interstitial H near the interface of SiO2 on relaxed Si0.25Ge0.75(001), 1.8 Å deep in Si0.25Ge0.75 (interface 2), coordination 1 Ge + 1 Si in charge state +1, 1 Si in charge state -1
functional: hybrid DFT (HSE06)
remark: one site in one model; a metastable level; this method missed its lab check
thermodynamic charge-state transition energy (+1/0) from the valence band top of Si0.25Ge0.75: 0.23 eV
E_C − E_t (+1/0, Si0.25Ge0.75): 0.60 eV
thermodynamic transition level ε(+1/0) relative to the valence band maximum of amorphous SiO2: 4.61 eV
energy from the +1/0 transition level up to the amorphous SiO2 CBM: 2.86 eV
thermodynamic charge-state transition energy (0/-1) from the valence band top of Si0.25Ge0.75: 0.09 eV
E_C − E_t (0/-1, Si0.25Ge0.75): 0.74 eV